DFT results

Formula & Space group & Theory & Mean As-site bond distance (CN = 3) [Å] \\
\hline
As & C2/m & r²SCAN+D3(BJ) & 2.512 \\
monoclinic C$_{10}$H$_{24}$As$_2$O$_4$ & C2/m & rVV10 & 1.564 \\